First-principles data

the reactant complex of the gas-phase reaction Ru(tmm)(CO)2 + Si(OH)(CH3)(OSiH3)2 → RuH(OSi(CH3)(OSiH3)2)(tmm)(CO)2, singlet; second reactant: a molecular model of a silanol beside a methyl; surface modeled: a low-k organosilicate; tmm: trimethylenemethane | ωB97X-D3(BJ) | C-Si Mayer bond order (additional bond between the two reactants) 0.15 | total Hirshfeld charge on the first reactant's atoms 0.14 e